Computed values

Crystal; Symmetry; Case; Theory; Electron affinity χ [eV]
Si2CGe; P3m1; (11-20) surface, 3.5 Å film; GGA-PBEsol; 4.47